Formula & Space group & System & Functional & Seebeck coefficient (1e+18 cm⁻³ doping, 900 K) [μV K⁻¹] & Seebeck coefficient (1e+19 cm⁻³ doping, 900 K) [μV K⁻¹] & Seebeck coefficient (1e+20 cm⁻³ doping, 900 K) [μV K⁻¹] & Seebeck coefficient (1e+21 cm⁻³ doping, 900 K) [μV K⁻¹] \\
\hline
Ba$_{3}$Cu$_{2}$Sc$_{2}$O$_{5}$S$_{2}$ & I4/mmm & electrons as charge carriers & HSE06 + SOC & -544 & -348 & -165 & -100 \\
MgMoO$_{4}$ & C2/c & electrons as charge carriers & r²SCAN + SOC & -756 & -558 & -360 & -170 \\